Calculated properties

According to DFT-r2SCAN, Tb4N2Se3 [C2/m] (for T = 300 K) has a κ-weighted median phonon group velocity for transport along the most conductive direction of 1.6 km/s and a median relaxation time τ of the heat carriers in the direction of maximum thermal conductivity of 14 ps.
At the DFT-r2SCAN level, CdPbOCl2 [P21/c] (for T = 300 K) shows a κ-weighted median phonon group velocity for transport along the most conductive direction of 1.3 km/s and a median relaxation time τ of the heat carriers in the direction of maximum thermal conductivity of 5.7 ps.
According to r²SCAN+rVV10, ordered Hg0.5Zn0.5Se [Pmn21] (for T = 300 K) has a κ-weighted median phonon group velocity for transport along the most conductive direction of 1.2 km/s and a median relaxation time τ of the heat carriers in the direction of maximum thermal conductivity of 3.8 ps.
At the r²SCAN+U level, calcium tungsten oxide (CaW2O6) [C2/m] (for T = 300 K) shows a κ-weighted median phonon group velocity for transport along the most conductive direction of 2.1 km/s and a median relaxation time τ of the heat carriers in the direction of maximum thermal conductivity of 9.6 ps.
At the DFT-r2SCAN level, CaNb2O4 [Pbcm] (at 300 K) shows a κ-weighted median phonon group velocity for transport along the most conductive direction of 3.7 km/s and a median relaxation time τ of the heat carriers in the direction of maximum thermal conductivity of 13 ps.
At the r²SCAN+rVV10 level, aluminum iridium bromide (AlIrBr6) [C2] (for T = 600 K) shows a median group velocity of heat-carrying phonons along the direction of lowest thermal conductivity of 1.1 km/s and a median lifetime of heat-carrying phonons along the direction of lowest thermal conductivity of 15 ps.
At the r²SCAN+rVV10 level, tetragonal thallium monoselenide [I4/mcm] (for T = 300 K) shows a κ-weighted median phonon group velocity for transport along the most conductive direction of 1.2 km/s and a median relaxation time τ of the heat carriers in the direction of maximum thermal conductivity of 2.6 ps.
According to DFT-r2SCAN, lanthanum platinum oxide (La2PtO4) [Cmce] (for T = 300 K) has a κ-weighted median phonon group velocity for transport along the most conductive direction of 2.1 km/s and a median relaxation time τ of the heat carriers in the direction of maximum thermal conductivity of 9.9 ps.
According to r²SCAN+rVV10, GaSiTe [R-3m] (at 300 K) has a median group velocity of heat-carrying phonons along the direction of lowest thermal conductivity of 0.65 km/s and a median lifetime of heat-carrying phonons along the direction of lowest thermal conductivity of 99 ps.
According to DFT-r2SCAN, β-Y2NCl3 (for T = 600 K) has a κ-weighted median phonon group velocity for transport along the most conductive direction of 2.2 km/s and a median relaxation time τ of the heat carriers in the direction of maximum thermal conductivity of 3.2 ps.
At the r²SCAN+U level, RbVS2O8 [R-3] (for T = 300 K) shows a κ-weighted median phonon group velocity for transport along the most conductive direction of 2.1 km/s and a median relaxation time τ of the heat carriers in the direction of maximum thermal conductivity of 2.0 ps.
At the r²SCAN+U level, MnSrTeO6 [P312] (for T = 300 K) shows a median group velocity of heat-carrying phonons along the direction of lowest thermal conductivity of 1.8 km/s and a median lifetime of heat-carrying phonons along the direction of lowest thermal conductivity of 15 ps.
At the DFT-r2SCAN level, verbeekite (palladium diselenide) (for T = 300 K) shows a median group velocity of heat-carrying phonons along the direction of lowest thermal conductivity of 1.2 km/s and a median lifetime of heat-carrying phonons along the direction of lowest thermal conductivity of 23 ps.
According to r²SCAN+rVV10, silver indium aluminum selenide (AgIn4AlSe8) [P-42m] (for T = 600 K) has a median group velocity of heat-carrying phonons along the direction of lowest thermal conductivity of 1.3 km/s and a median lifetime of heat-carrying phonons along the direction of lowest thermal conductivity of 27 ps.
At the r²SCAN+rVV10 level, ordered Sc2Te2.5Se0.5 [C2/m] (for T = 300 K) shows a κ-weighted median phonon group velocity for transport along the most conductive direction of 1.3 km/s and a median relaxation time τ of the heat carriers in the direction of maximum thermal conductivity of 13 ps.
At the r²SCAN+rVV10 level, nickel phosphorus trisulfide [R-3] (for T = 600 K) shows a κ-weighted median phonon group velocity for transport along the most conductive direction of 3.2 km/s and a median relaxation time τ of the heat carriers in the direction of maximum thermal conductivity of 5.4 ps.
At the r²SCAN+rVV10 level, Rb2Th2S5 [Cmce] (at 600 K) shows a median group velocity of heat-carrying phonons along the direction of lowest thermal conductivity of 1.7 km/s and a median lifetime of heat-carrying phonons along the direction of lowest thermal conductivity of 8.0 ps.
At the r²SCAN+rVV10 level, silver tungsten sulfide [P-42m] (for T = 300 K) shows a κ-weighted median phonon group velocity for transport along the most conductive direction of 1.9 km/s and a median relaxation time τ of the heat carriers in the direction of maximum thermal conductivity of 15 ps.
According to DFT-r2SCAN, Gd2S3-type scandium oxide [Pnma] (for T = 300 K) has a κ-weighted median phonon group velocity for transport along the most conductive direction of 3.3 km/s and a median relaxation time τ of the heat carriers in the direction of maximum thermal conductivity of 0.84 ps.
According to DFT-r2SCAN, titanium aluminum carbide (Ti5Al2C3) [R-3m] (for T = 300 K) has a κ-weighted median phonon group velocity for transport along the most conductive direction of 2.7 km/s and a median relaxation time τ of the heat carriers in the direction of maximum thermal conductivity of 12 ps.
According to r²SCAN+rVV10, ordered Cs0.5Rb0.5CaBi [P4mm] (for T = 600 K) has a κ-weighted median phonon group velocity for transport along the most conductive direction of 1.2 km/s and a median relaxation time τ of the heat carriers in the direction of maximum thermal conductivity of 4.8 ps.
According to r²SCAN+rVV10, ordered ZrTe0.5S1.5 [C2/m] (for T = 300 K) has a κ-weighted median phonon group velocity for transport along the most conductive direction of 2.1 km/s and a median relaxation time τ of the heat carriers in the direction of maximum thermal conductivity of 19 ps.
At the r²SCAN+rVV10 level, Janus SnSeS (for T = 300 K) shows a median group velocity of heat-carrying phonons along the direction of lowest thermal conductivity of 1.3 km/s and a median lifetime of heat-carrying phonons along the direction of lowest thermal conductivity of 90 ps.
According to DFT-r2SCAN, CaFe2O4-type magnesium aluminate (for T = 600 K) has a median group velocity of heat-carrying phonons along the direction of lowest thermal conductivity of 3.5 km/s and a median lifetime of heat-carrying phonons along the direction of lowest thermal conductivity of 1.8 ps.